Simulation summary

Al₂O₃ (amorphous, 7.2 surface OH per nm²), surface Al atom (bonded to 5 O, and to O of the adsorbate; 1.9 Å below the adsorbate-free surface's top heavy atom) beside intact adsorbed Si(OEt)4, coverage 0.45 per nm² / r2SCAN ΔSCF on r2SCAN+rVV10 geometries (remark: its lab check passed, but had no case like this; one small patch, and a learned potential made the glass; the surface is metastable, as it has a lower form) / Al 2p3/2 chemical shift referenced to the substrate's own Al 2p3/2 line: 0.76 eV / initial-state contribution to the Al 2p3/2 core-level shift relative to the substrate peak: 0.66 eV / relaxation contribution to the Al 2p3/2 chemical shift with respect to the substrate peak: 0.10 eV
clean (101̄0) surface of AlN, surface Al atom (bonded to 3 N, and to I of the adsorbate; 0.1 Å below the adsorbate-free surface's top heavy atom) beside reacted SiH2I2 (split into H2ISi (on Al and N) and I (on Al)), coverage 1.08 per nm² / HSE06 ΔSCF on r2SCAN+rVV10 geometries (remark: its lab check passed, but had no case like this; other products may be lower) / Al 2p3/2 chemical shift referenced to the substrate's own Al 2p3/2 line: 0.31 eV